Simulation summary

| formula | case | theory | remark | I_IR per cell (E ⊥ surface) [km/mol] |
|---|---|---|---|---|
| OH-terminated α-cristobalite SiO2(101) with 4.9 single Si-OH groups per nm² | band of the Si-O stretch of O bonded to Hf and Si (mixed with the Hf-O stretch of O bonded to Hf and Si; one mode per cell) at the reacting site before the step O-Hf(C5H5)2Cl* + H2O → O-Hf(C5H5)2(OH)* + HCl (earlier: HfCp2Cl2 binds at O-H and loses Cl as HCl), 1.6 nm² cell | rev-vdW-DF2 | not checked against measurements | 420 |